First-principles data

When Ag on Si's site in 4H-SiC in P63mc (on the hexagonal site of Si, net spin 1 μB at charge -2 and 0 μB at charge -3, in a metastable form at charge -3) is calculated with HISS, the mass-weighted atomic displacement between the relaxed -2 and -3 charge states is 0.64 amu^½ Å and the largest atomic displacement between the -2 and -3 charge states is 0.05 Å. We ran ωB97M-V without VV10//ωB97X-D3(BJ) on gaseous In(acac) (name: (acetylacetonato)indium) (remark: not checked against measurements) and found that its average static electronic dipole polarizability is 17.2 Å3. We ran scalar-relativistic r2SCAN on an isolated system of one neutral scandium atom and one neutral yttrium atom (lowest state identified, spin-unrestricted SCF) and found that its N↑ − N↓ at 1.2 Å separation is 4, its N↑ − N↓ at 1.3 Å separation is 4, its N↑ − N↓ at 1.4 Å separation is 4, its N↑ − N↓ at 1.5 Å separation is 4, its N↑ − N↓ at 1.6 Å separation is 4 and its N↑ − N↓ at 1.8 Å separation is 0.00. When Ta(NH)Cl2(ads) → Ta(NH)Cl(ads) + Cl(ads) on ε-TaN(10-11) (N termination) is calculated with harmonic transition-state theory on r2SCAN+rVV10//rev-vdW-DF2 (remark: the same calculation in rev-vdW-DF2 missed its lab check on barriers; the barrier may be far too high, as the path may not begin at the reactant's lowest pose), the log10(k_1/s⁻¹), forward step, T = 200 °C is 5.7, the log10(k_1/s⁻¹), forward step, T = 300 °C is 6.9, the log10(k_1/s⁻¹), forward step, T = 400 °C is 7.8 and the common logarithm of the rate constant of the back reaction in s⁻¹ per site, at 300 °C and unit coverages is 5.3. We ran RPBE on the (301)[010] symmetric tilt grain boundary in WSi2 with the C11b structure (remark: not checked against measurements) and found that its interfacial energy of the grain boundary is 1.653 J m-2. When gaseous RuO2Cl2 (name: dichlorodioxoruthenium) is calculated with binary-encounter-Bethe (BEB) theory on Hartree-Fock orbitals with an ωB97M-V threshold (remark: not checked against measurements; its ionization threshold is unsure; Hartree-Fock's electronic state may differ from DFT's), the total electron impact ionisation cross-section at 100 eV is 12.1 Å², the total electron impact ionisation cross-section at 200 eV is 10.0 Å², the total electron impact ionisation cross-section at 500 eV is 6.12 Å² and the total electron impact ionisation cross-section at 1000 eV is 3.77 Å². We ran ωB97M-V//ωB97X-D3(BJ) on gaseous GaH(SiMe3) (name: hydrido(trimethylsilyl)gallium) (remark: not checked against measurements) and found that its adiabatic ionization energy (AIE) is 5.80 eV. We ran transition-state theory on ωB97M(2)//PBE0-D3(BJ) on the gas-phase reaction GaMe2(NHtBu) → GaMe2(NH2) + Me2C=CH2 (remark: not checked against measurements) and found that its log10 of the high-pressure-limit rate constant in s⁻¹ at 200 °C is -19.5, its log10 of the high-pressure-limit rate constant in s⁻¹ at 300 °C is -13.7 and its log10 of the high-pressure-limit rate constant in s⁻¹ at 400 °C is -9.7.